Computed values

| Crystal | Symmetry | Functional | Electrons per atom (filled shells, Ga 4p) | Band centre from the valence band top (filled shells, Ga 4p) [eV] | Electrons per atom (filled shells, O 2p) | Band centre from the valence band top (filled shells, O 2p) [eV] |
|---|---|---|---|---|---|---|
| orthorhombic Ga2O4Pb | Ama2, no. 40 | r²SCAN | 0.8 | -3.27 | 5.0 | -2.17 |